First-principles data

crystal	space group	case	functional	computed bandgap energy [eV]
CSe2	R-3c, #167	at p = 1 GPa	HSEsol	2.78